Simulation summary

## Fe7 Mn1 [I4/mmm], (100)-oriented surface, film 5.9 angstroms in thickness
r²SCAN results
remark: doubtful
surface energy: 2.4 J/m2

## C2 Cs1 Pt1 Rb1 [P3m1], (11-20)-oriented surface, film 8.2 angstroms in thickness
HSE06 results
electron affinity: 1.5 eV

## Ba2V3O9 [P21]
LDA results
largest spin moment on one atom: 0.877 μB

## Na1 P1 Zn1 [P63/mmc], point defect Li_Zn, on 1 of 8 sublattice sites
HSE06 results
calculated gap between filled and empty levels: 0.000 eV

## F3 Hg1 Na1 [R3c], neutral point defect Va_Na, 40-atom simulation cell, with respect to the elemental phases
vdW-DF3-opt2 results
remark: doubtful: it includes the strain energy of another functional's geometry
formation energy: 5.8 eV

## ordered W0.875Mo0.125 [Im-3m], neutral point defect Va_Mo, 32-atom host supercell
PBEsol results
density of states within about 0.4 eV of the Fermi level: 0.482 states/eV per atom

## Co2 Ga5 Sr1 [Immm], (100)-oriented surface, film 4.0 angstroms in thickness
HSE06 results
work function: 3.2 eV

## ordered In0.5Al2.5N2As [R3], neutral point defect Va_As (next to 3 Al and 1 In), 48-atom simulation cell, with respect to the elemental phases
r²SCAN results
formation energy: 2.3 eV

## Mn3 O6 Re1 [P21/c], (010)-oriented surface, film 7.8 angstroms in thickness
r²SCAN results
remark: not the ground state; doubtful
density of states within about 0.2 eV of the Fermi level: 0.194 states/eV per atom
spin polarisation near the Fermi level: -93.78 %

## In1 Zr3 [P63/mmc], point defect Cd_In (site 2 of 2), on 1 of 8 sublattice sites
r²SCAN results
substitution energy: 0.8 eV

## Cr3 Mo4 [P6/mmm], neutral point defect Va_Mo (14-fold site), 28-atom host supercell
LDA results
density of states within about 0.4 eV of the Fermi level: 1.048 states/eV per atom

## Au3 Ca2 Sr1 [P4/mmm], (101)-oriented surface, film 13.8 angstroms in thickness
MACE-MPA-0 (machine-learned potential) results
surface energy: 0.6 J/m2

## Pb4 Se2 Sn1 Te3 [Imm2], (100)-oriented surface, film 8.9 angstroms in thickness
HSE06 results
electron affinity: 3.6 eV

## Pt1 Se6 Sn1 Ti1 [P312], 2D form, 1 monolayer
rVV10 results
formation energy: -0.4 eV/atom

## Au4Cu5Zn [C2/m], (110) surface, 11.2 Å film
BEEF-vdW results
remark: doubtful: it includes the strain energy of another functional's geometry
surface energy: 1.1 J/m2

## Ni4 Pt1 Sc1 [Cmmm]
PBEsol results
formation energy: -0.4 eV/atom